Calculations on the elementary step *TiNF → *TiN + *F over N/Ti-terminated TiN(100) with rev-vdW-DF2 yield a dTS(Ti-F), breaking bond of 3.40 Å, a magnitude of the TS imaginary frequency with the slab atoms held fixed of 147 1/cm, a q_Bader(ads) at the TS of -0.84 e and a zero-point energy contribution to the forward activation barrier of -0.01 eV.